Computed values

In the lab, Sn (phase not stated) shows a mean surface energy of 0.68 J/m² (at melting point).
Q: What does r2SCAN give for the (001) surface of bct Sn [I4/mmm]?
A: The surface energy is 0.10 J/m².

Q: What does r2SCAN give for MgHfN2 [R-3m] (remark: without LO-TO splitting)?
A: The ω$_{max}$(Γ) is 663 cm-1.

Q: What does r2SCAN give for CaO$_8$V$_2$Zr [I$\bar{4}$m2, No. 119]?
A: The net spin moment is 0.00 Bohr magnetons per atom.

Task: estimate the r2SCAN result for BeCdSe$_2$ [Pna2$_1$, No. 33].
Answer: r2SCAN Boltzmann-transport lattice thermal conductivity κ$_l$ along the best-conducting direction at 300 K 7.13 W m-1 K-1 and relative increase in r²SCAN κ$_{lat}$ at T = 300 K on removing phonon-isotope scattering 2.2 %

Q: What does Boltzmann equation in r2SCAN+rVV10 give for Ga2S3 [P-3m1]?
A: The Wigner coherence term as a fraction of the total lattice thermal conductivity at 300 K (r2SCAN, Boltzmann transport) is 3.57 %, the ratio of maximum to minimum directional lattice thermal conductivity at 300 K from the Boltzmann transport equation with the r2SCAN functional is 6.14, the smallest principal value of the lattice thermal conductivity tensor at 300 K from r²SCAN with van der Waals interactions is 1.00 W m-1 K-1, the average frequency-normalised phonon broadening at 300 K from r2SCAN including dispersion interactions is 3.7 % and the directionally averaged lattice thermal conductivity κ$_L$ at 300 K from the r2SCAN phonon BTE is 4.45 W m-1 K-1.

Q: What does vdW-DF-cx give for sulphotsumoite (Bi$_3$STe$_2$)?
A: The formation energy from the elements is -0.24 eV/atom.

Q: What does r2SCAN with the gap of HSE06, with independent particles give for rock-salt LaN [Fm-3m]?
A: The k$_{film}$(365 nm) is 0.71 and the 365 nm refractive index (RI) of the film is 2.48.

Q: What does r2SCAN give for AuCa$_3$Pd [P2$_1$/c, No. 14]?
A: The calculated band gap is 0.00 eV.

Q: What does r2SCAN+rVV10 give for Se$_3$SiTl$_2$ [P$\bar{1}$, No. 2]?
A: The G is 9 GPa and the Young's modulus E is 24 GPa.

As measured, V2O5 (Pmmn) has a static permittivity of 13.84.
Task: estimate the r2SCAN result for V2O5 [P4/n].
Answer: low-frequency dielectric constant 31.5

Q: What does r2SCAN give for the Fe$_2$Ge$_2$Sm (001) surface [I4/mmm, No. 139]?
A: The vacuum work function is 2.41 eV.

Q: What does r2SCAN give for the Al$_3$Ti$_4$ (30$\bar{3}$1) surface [P6/mmm, No. 191]?
A: The surface energy is 2.07 J/m².

Task: estimate the r2SCAN+rVV10 result for Mg$_4$Se$_3$Te [P$\bar{4}$3m, No. 215].
Answer: calculated direct gap E$_g$^dir 2.65 eV

Q: What does r2SCAN give for GeLiTe$_2$ [P$\bar{1}$, No. 2]?
A: The net spin moment is 0.00 Bohr magnetons per atom.

Task: estimate the r2SCAN+U result for double perovskite Ba$_2$MoNiO$_6$.
Answer: calculated Kane energy parameter of the lowest vertical band-to-band transition 0.00 eV, calculated energy of the absorption threshold above the fundamental gap 0.19 eV, double refraction for 589 nm light 0.001 and index of refraction at 589 nm 2.59

Q: What does r2SCAN give for NiO$_4$Sb [I4$_1$md, No. 109]?
A: The calculated band gap is 0.00 eV.